- Mo12NbO48SbZr4 in P31m: r2SCAN+rVV10 magnetic moment 0.00 Bohr magnetons per atom
- BiCu23GaAs7S32 in Cm: r2SCANh theoretical band gap 0.65 eV